Calculated properties

Calculations on Zr2Ta2CoIrSi4 (C222, orthorhombic) with PBEsol+SOC yield a DOS within ~0.4 eV of EF of 0.827 states/eV per atom, a max. atomic spin moment ms of 0.671 μ_B and a maximum absolute local orbital moment of 0.064 μ_B. Calculations on Y6ZnHg3In2 (I4mm, tetragonal) with PET-OMat-S (machine-learned potential) yield a B0 of 60 GPa.